r2SCAN run on orthorhombic SnPd2Ra (space group Pmmn) finished: volume = 27.1 Å³/atom
HSE06 run on NaBaHfSbO6 (space group F-43m) finished: energy of formation = -2.53 eV/atom
HSE06 run on orthorhombic ZnP2 (zinc diphosphide) (space group Pna21) finished: theoretical band gap = 2.15 eV; vs measured: ZnP2 (β, monoclinic): band gap 1.6 eV (single crystal, exciton series limit, exciton absorption series)
r2SCAN run on tetragonal Rh16Th5CsGe10As4 (space group P4/mmm) finished: net moment = 0.00 μB/atom
r²SCAN+rVV10 run on trigonal GeSi11C12 (space group P31m) finished: energy of formation = -0.26 eV/atom
HSE06 run on orthorhombic LaPS (space group Pnma) finished: theoretical band gap = 0.76 eV
r²SCAN+rVV10 run on orthorhombic Rh2MgCa6 (space group Immm) finished: theoretical band gap = 0.00 eV
HSE06 run on Ag11ScRuO4(PO4)3 (space group P1) finished: theoretical band gap = 1.87 eV
r²SCAN+rVV10 run on monoclinic TlCoO4H2 (space group Pc) finished: net moment = 0.00 μB/atom
r²SCAN+rVV10 run on rhombohedral ThY2RbO2N2 (space group R-3m) finished: net moment = 0.00 μB/atom
HSEsol run on monoclinic Cu2SiSe3 (space group Cc) finished: volume = 20.3 Å³/atom
r²SCAN+rVV10 run on monoclinic BC9N2 (space group Pm) finished: largest atomic moment = 0.09 μB, magnetisation = 0.02 T, size of the spin polarisation at Fermi level = 4 %
HSE06 run on In2Si4O9 (space group P63/m) finished: theoretical least direct gap = 3.32 eV, theoretical band gap with spin-orbit coupling = 3.25 eV
the study of doping limits (r²SCAN+rVV10, against HSE06's band edges) run on CsDyZnSe3 (space group Cmcm) finished: p-type doping limit above the valence-band top = -0.33 eV, n-type doping limit below the conduction-band bottom = 0.59 eV
r2SCAN run on tetragonal FeAs (iron monoarsenide) (space group P4/nmm) finished: largest atomic moment = 2.84 μB, magnetisation = 0.00 T, size of the spin polarisation at Fermi level = 0.00 %, lead of parallel spins over the best other order = -86.7 meV per magnetic atom; vs measured: FeAs (MnP type): ordered moment 0.5 μB (for Fe, helical magnetic structure)
r2SCAN run on β′-molybdic oxide (space group P21/c), element: Li finished: theoretical band gap once filled with Li = 0.00 eV